DFT results

formula & space group & theory & remark & mixing enthalpy with respect to Cm In$_5$As$_3$Sb$_2$ and Cm Al$_5$As$_3$Sb$_2$ [meV/atom] \\
\hline
AlIn$_4$As$_3$Sb$_2$ & Cm & r²SCAN0 & doubtful: it includes the strain energy of another functional's geometry & 5.302 \\
Al$_4$InAs$_3$Sb$_2$ & Cm & r²SCAN0 & doubtful: it includes the strain energy of another functional's geometry & 7.421 \\
Al$_3$In$_2$As$_3$Sb$_2$ & Cm & PBE+D3(BJ) & doubtful: it includes the strain energy of another functional's geometry & 12.19 \\